Simulation summary

- cubic MgZrRu4 intermetallic [F-43m, #216]: r2SCAN lowest optical phonon at the zone centre (negative if imaginary) 57.72 cm⁻¹